Computed values

cesium vanadium bromide (CsVBr6) (#12), using the CsVCl6 cell parameters / optB88-vdW / density of states within about 0.2 eV of the Fermi energy: 0.293 states/eV per atom
B2Ba2CdO6 (#12), under uniaxial strain of +3% in the [010] direction, other dimensions fixed / N12 / ε∞ (isotropic average): 3.405 / mean long-wavelength refractive index: 1.845
calcium iridium silicide (Ca2IrSi) (#38) / LDA (VWN) / calculated E_gap: 0.0 eV
half-Heusler ZrNiGe (F-43m), +1.5% biaxial strain in the (001) plane / r²SCAN / crystallographic density Dx: 7.215 g/cc / average distance from each atom to its closest neighbor: 2.553 Å / minimum first-shell distance around Ni: 2.553 Å / longest Ni bond length in the first coordination shell: 2.553 Å / strain perpendicular to the (001) plane: -0.961 %